First-principles data

With r²SCAN+rVV10, we obtain for an unsupported (011) nanosheet comprising 8 cationic layers of orthorhombic Pca21-HfO2 (polar c axis, 1 NH substituting for O per face in a 37 Å² surface cell) (remark: not checked against measurements; it may have no barrier to the lower form; sensitive to the arrangement of H; only metastable; the k-mesh can miss a band edge) a depth of the bulk conduction band minimum below the vacuum level of the positive polar face of 0.54 eV and a depth of the bulk conduction band minimum below the vacuum level of the negative polar face of 1.83 eV. Calculations on a free-standing (110) slab of tetragonal (P42/nmc) Hf0.5Zr0.5O2 with 4 cation layers (cations ordered in alternating Hf and Zr planes, 2 H2O added to each face of the 26 Å² surface cell, Miller indices for a 3.6 × 3.6 × 5.2 Å cell) with HSE06 on r²SCAN+rVV10 geometries (remark: not checked against measurements; sensitive to the arrangement of H; the k-mesh can miss a band edge) yield an electron affinity measured from the bulk E_C to the mean of the two surface vacuum levels of 0.67 eV. With one-shot HSE06 on r²SCAN+rVV10 orbitals and geometries, we obtain for an m-ZrO2 (-111) slab in vacuum (P21/c, 3 cation layers) (with 4 adsorbed H2O per face in a 44 Å² surface unit cell) (remark: not checked against measurements; some molecules are loosely bound and turn easily; sensitive to the arrangement of H; the k-mesh can miss a band edge) an electron affinity from the bulk band edge for the surface with the higher vacuum level of 1.98 eV and a bulk-based EA of the surface with the lower E_vac of 1.06 eV.